hexagonal GaN (P63mc) with Hf substituting for 6.25% of the Ga atoms (2.7×10²¹ cm⁻³) (neutral dopants in a periodic supercell, undoped r2SCAN lattice parameters, without SOC) was studied in r²SCAN (remark: not checked against measurements), where its first moment of the lowest Hf d conduction-band level above the VBM equals 4.40 eV, its onset of the lowest Hf d-derived states in the conduction band above the valence band maximum equals 4.17 eV, its E_top − E_VBM of the lowest Hf d resonance in the conduction band equals 4.73 eV, its occupation of the lowest Hf d level in the conduction band equals 0.0 % and its fraction on Hf of the lowest Hf d level in the conduction band equals 51 %.